DFT results

Pb substituting for Mg in Mg2Pd5Al (Pbam) (1 in 8) was studied in r2SCAN meta-GGA, where its lattice constant a equals 5.473 Å, its lattice constant b equals 10.70 Å, its lattice constant c equals 4.143 Å, its mean distance from the doped site to its 12 nearest neighbours equals 2.861 Å and its change in volume per atom equals 1.777 %.
HfZrRuCo (F-43m) was studied in r2SCAN meta-GGA, where its lattice constant a equals 6.441 Å, its density equals 10.68 g/cm³, its mean distance to the nearest neighbour equals 2.789 Å and its shortest distance between two atoms equals 2.789 Å.
Substitutional copper on the gold site (CuAu) in AuGa2Pd2 (P4/mbm) (sublattice concentration 1/6) was studied in r2SCAN meta-GGA, where its lattice constant a equals 7.130 Å, its lattice constant c equals 3.004 Å, its mean distance from the doped site to its 14 nearest neighbours equals 2.929 Å and its change in volume per atom equals -0.651 %.
Within r2SCAN meta-GGA, Ni2SnSb (P-6m2) is found to have a lattice constant a of 3.939 Å, a lattice constant c of 5.058 Å, a density of 8.743 g/cm³, a mean distance to the nearest neighbour of 2.551 Å and a shortest distance between two atoms of 2.501 Å.
Within r2SCAN meta-GGA, WAu5Zn2 (Fmmm) is found to have a lattice constant a of 6.020 Å, a lattice constant b of 7.391 Å, a lattice constant c of 11.83 Å, a density of 16.39 g/cm³, a mean distance to the nearest neighbour of 2.772 Å and a mean distance from Zn to its 12 nearest neighbours of 2.856 Å.
Within DFT (PBEsol), substitutional europium on the strontium site (EuSr) in AgCu3Sb4Sr2 (C222) (sublattice concentration 1/6) is found to have a lattice constant a of 6.443 Å, a lattice constant b of 6.451 Å, a lattice constant c of 10.80 Å, a mean distance from the doped site to its 16 nearest neighbours of 3.486 Å and a change in volume per atom of -0.493 %.
Within r2SCAN meta-GGA, Hf3N8TiZr3 (R-3m) is found to have a lattice constant a of 6.340 Å and a lattice constant c of 15.62 Å.
δ-AuSn (P63/mmc) was studied in r2SCAN meta-GGA, where its lattice constant a equals 4.359 Å and its lattice constant c equals 5.600 Å. Measurements on AuSn (P63/mmc) find a = 4.323, c = 5.523 Å (NiAs (B8) type, powder, X-ray diffraction).
Within r2SCAN meta-GGA, substitutional magnesium on the aluminum site (MgAl) in FeSi-type AlPt (sublattice concentration 1/16) is found to have a lattice constant a of 4.888 Å, a mean distance from the doped site to its 7 nearest neighbours of 2.674 Å and a change in volume per atom of 0.621 %.
Within DFT (PBEsol), substitutional hafnium on the titanium site (HfTi) in anatase titanium dioxide (I41/amd) (-1% biaxial strain in the (001) plane, 1/10 doping) is found to have a lattice constant a of 3.736 Å, a lattice constant c of 9.904 Å, a mean distance from the doped site to its 6 nearest neighbours of 2.036 Å and a change in volume per atom of 1.913 %.
Within DFT (PBEsol), K2NbO4Rb (I-42m) is found to have a lattice constant a of 5.923 Å, a lattice constant c of 9.969 Å, a density of 3.044 g/cm³, a mean distance to the nearest neighbour of 2.169 Å and a shortest distance between two atoms of 1.857 Å.
Within r2SCAN meta-GGA, substitutional strontium on the lanthanum site (SrLa) (10-fold site) in La3Pt2 (R-3) (sublattice concentration 1/18) is found to have a lattice constant a of 9.179 Å, a lattice constant c of 17.32 Å, a mean distance from the doped site to its 10 nearest neighbours of 3.381 Å and a change in volume per atom of 0.445 %.
Within r2SCAN+D3(BJ), substitutional phosphorus on the sulfur site (PS) (site 2 of 3) in S6TiZr2 (P-3m1) (sublattice concentration 1/24) is found to have a lattice constant a of 3.594 Å, a lattice constant c of 17.15 Å, a mean distance from the doped site to its 3 nearest neighbours of 2.581 Å and a change in volume per atom of -1.126 %.
Within r2SCAN meta-GGA, InNb2Rh2 (I4/mmm) is found to have a lattice constant a of 3.216 Å, a lattice constant c of 16.32 Å, a density of 9.968 g/cm³, a mean distance to the nearest neighbour of 2.719 Å and a mean distance from Nb to its 8 nearest neighbours of 2.775 Å.
Fe substituting for Zr (site 1 of 4) in Zr5Te6 (P-3m1) (1 in 15) was studied in r2SCAN meta-GGA, where its lattice constant a equals 11.98 Å, its lattice constant c equals 7.008 Å, its mean distance from the doped site to its 6 nearest neighbours equals 2.849 Å and its change in volume per atom equals 0.966 %.
Substitutional scandium on the hafnium site (ScHf) in CHf2InTi (P2/m) (sublattice concentration 1/12) was studied in r2SCAN meta-GGA, where its lattice constant a equals 4.252 Å, its lattice constant b equals 4.502 Å, its lattice constant c equals 4.500 Å, its mean distance from the doped site to its 2 nearest neighbours equals 2.236 Å and its change in volume per atom equals 0.050 %.